ωB97M-V/SMD//B3LYP-D4 run on Ti–N bond cleavage in Ti(OH)3-NHTi(OH)3 (a cluster model of an oxidized titanium nitride surface) by NH3 in aqueous solution, 3 further explicit waters, etchant at 1 mol/L, a path on which the metal first binds the new group (remark: this method missed its lab check; includes the metal's uptake of water; the metal may hold too few waters; forms with a further bridge, which can be much lower, were left out) finished: ΔE_elec of the reactant complex vs. separated reactants = -117.8 kJ mol⁻¹, electronic energy change from the separated reactants to the first transition state (forming the Ti-N bond) = -50.9 kJ mol⁻¹, electronic energy of the intermediate (bond intact, new non-water ligand on the metal) relative to separated reactants = -99.3 kJ mol⁻¹, electronic energy of the second transition state (Ti–N bond breaking) with respect to the isolated reactants = -78.1 kJ mol⁻¹, product complex (PC) electronic energy relative to infinitely separated reactants = -138.4 kJ mol⁻¹
HSE06 on r2SCAN+rVV10 geometries run on polar Pca2₁ phase of ZrO2 with 9.38 cat.% Ge, stress-free, one quasi-random Zr29Ge3O64 cell, lowest unconstrained path found for polarization reversal in 32 formula units (remark: the polar phase is strongly distorted) finished: computed energy band gap (at the transition state) = 5.7 eV
transition-state theory on HSE06-D3(BJ)//r2SCAN+rVV10 run on amorphous Al2O3 with 7.2 OH/nm², reaction [C4H12NSi]* + Mo(PhEt)2 → [C4H12NSi]Mo(PhEt)* + PhEt (Mo(PhEt)2 = bis(ethylbenzene)molybdenum) at a full inhibitor layer of bis(dimethylamino)dimethylsilane (bound by SiMe2(NMe2)2 + H* → SiC4H12N* + C2H7N; 1.8 per nm²), 1.11 nm² cell, gas at 10 Pa (remark: not checked against measurements; crowded by its periodic images; from a constrained structure, not a true saddle; one patch of a glass that a learned potential made; the slab has a lower form; with estimated vibrations) finished: base-10 logarithm of the per-site net rate in s⁻¹ at 150 °C, assuming no competing reactions = -21.5, base-10 logarithm of the per-site net rate in s⁻¹ at 250 °C, assuming no competing reactions = -17.2, base-10 logarithm of the per-site net rate in s⁻¹ at 350 °C, assuming no competing reactions = -14.5
PBE0-D3(BJ) on r2SCAN+rVV10 geometries run on H-containing amorphous SiOCN (11 at.% H, simulated as Si40O40N18C10H14), one Ar atom, at one cell's lowest site, centred 2.72 Å from the nearest atom of the undisturbed glass, closest contact Ar to H 2.73 Å (remark: not checked against measurements; the glass is a bond-switching model) finished: ΔE_sol (free gas → dissolved state, negative if exothermic) = -0.25 eV
r2SCAN-D4//ωB97X-D3(BJ) run on electron-impact cracking of BH(NH3) gas to B(NH3)⁺ + H + 2e⁻ (remark: not checked against measurements; a ground state's spin is unsure) finished: minimum energy thermochemically required for the reaction at 0 K = 9.88 eV
RPBE ΔSCF on r2SCAN+rVV10 geometries run on Ir(111) (clean surface), N atom (bonded to 2 C and Si; one of 3 alike) of intact adsorbed SiH(NMe2)3, coverage 0.98 per nm² (remark: not checked against measurements; at best metastable, as a reacted form is lower) finished: chemical shift ΔE_b of the N 1s core level, vacuum-referenced by adding the adsorbate-free surface's work function, relative to N bound to 2 C and Si in an isolated HSi(NMe2)3 molecule = 0.44 eV
HSE06 (relaxed in HSE06) run on O at an interstitial site in amorphous In-Ga-Zn oxide (In:Ga:Zn = 1:3:6 at. ratio), at a site where it rests at charge 0 as a peroxide ion, with O bonded to Ga at 1.92 Å, Zn at 2.13 Å, Zn at 2.19 Å, and O bonded to Zn at 2.08 Å, Ga at 2.08 Å, Fermi level at the conduction band minimum, against ½O2 (remark: a learned potential made the glass; not checked against measurements, and a related check on crystals missed; one site in one model; includes a lasting rearrangement of the glass) finished: defect formation energy, q = -2 = -1.66 eV
r2SCAN + T-matrix and Boltzmann transport run on MgO (space group Fm-3m), substitutional nitrogen impurity at the oxygen site (N_O), charge +1, 2 unpaired electrons, no free-carrier scattering (remark: this method missed its lab check on dopants that give free carriers; the defect's scattering is probably a little low; leaves out scattering by the defect's spin or reorientation) finished: lattice thermal conductivity κ_L (300 K, 1e17 defects/cm³) = 53.8 W/m·K, lattice thermal conductivity at room temperature for a defect concentration of 1 × 10¹⁸ cm⁻³ = 53.6 W/m·K, phonon thermal conductivity at room temperature and a defect density of 1 × 10¹⁹ cm⁻³ = 51.8 W/m·K, phononic thermal conductivity at room temperature with 1 × 10²⁰ defects per cubic centimeter = 40.7 W/m·K, lattice thermal conductivity at room temperature for a defect concentration of 1 × 10²¹ cm⁻³ = 18.3 W/m·K
scalar-relativistic MP2 run on N + Cr system (two neutral atoms in free space), lowest electronic state found, classical scattering by the repulsive part of the potential, by centre-of-mass energy (remark: not checked against measurements) finished: MTCS at 100 eV = 1.87 Å², MTCS at 300 eV = 1.13 Å², MTCS at 1000 eV = 0.535 Å², MTCS at 3000 eV = 0.219 Å²
B3LYP-D4/C-PCM run on first intermediate in the aqueous cleavage of the Si-Si bond of SiH(SiH3)2-SiH3 (a cluster model of silicon) by NH2O⁻, 3 further explicit waters, etchant at 1 mol/L, associative path; at this point: adduct finished: length of the Si–Si bond to the leaving group = 2.496 Å, new Si–O bond length = 1.915 Å, new bond–leaving group bond angle = 175 deg
RPBE ΔSCF on r2SCAN+rVV10 geometries run on 0.25 ML O(hcp)/Ru(0001)-(2×2), C atom (bonded to 2 C and S) of intact adsorbed PhSH, coverage 0.99 per nm² (remark: not checked against measurements; at best metastable, as a reacted form is lower) finished: core-level C 1s binding-energy shift (relative to C bonded to 2 C and S in gaseous PhSH, after adding the adsorbate-free surface's work function) = -1.29 eV
rev-vdW-DF2 run on outward H diffusion at Cu(110), 1.8 H atoms/nm², from its most stable site 2.15 to 4.3 Å deep to that up to 2.15 Å deep finished: overall activation barrier E_a (not ZPE-corrected) = 0.33 eV, ZPE correction to E_a = 0.05 eV, prefactor of the rate constant at 300 °C = 7.2e+12 s⁻¹
r2SCAN-D4/SMD//B3LYP-D4 run on Si-C bond breaking in the Si(OH)3-CH2CH2SiH3 model cluster for SiC or SiCO (etch species: OH⁻, solvent: water), 3 further explicit waters, etchant at 1 mol/L, associative path (remark: this method missed its lab check; the change with temperature is unreliable) finished: log10 of the pseudo-first-order Eyring rate constant per bond in s⁻¹ at 80 °C and 1 mol/L etchant = -8.5
transition-state theory on RPBE with PBEsol's prefactor run on a single Rh adatom at a B step (with a triangular microfacet), with Ru in every second site of its edge, of Rh(111) (remark: the same calculation in r2SCAN+rVV10 missed its lab check on barriers; the added element's arrangement is assumed) finished: step-edge diffusion hop rate per path along the lower side of the step at 25 °C = 2.0 s⁻¹, step-edge diffusion hop rate per path along the lower side of the step at 100 °C = 500 s⁻¹, step-edge diffusion hop rate per path along the lower side of the step at 250 °C = 270000 s⁻¹, step-edge diffusion hop rate per path along the lower side of the step at 400 °C = 8.9e+06 s⁻¹
ωB97M-V//ωB97X-D3(BJ) run on fragmentation of gaseous InF2I⁺ to InFI⁺ and a neutral F atom (remark: not checked against measurements) finished: 0 K dissociation energy = 2.34 eV
HSE06 (partly with r2SCAN force constants) + T-matrix and Boltzmann transport run on 4H-CSi (space group P6_3mc), nitrogen interstitial (N_i), 4H polytype, neutral, 1 unpaired electron, 1e20 defects/cm³, averaged over directions (remark: the same calculation in r2SCAN missed its lab check; leaves out scattering by the defect's spin or reorientation; from a small supercell, whose images affect the defect strongly) finished: 200 K lattice thermal conductivity = 424 W/m·K, 400 K lattice thermal conductivity = 173 W/m·K, 600 K lattice thermal conductivity = 115 W/m·K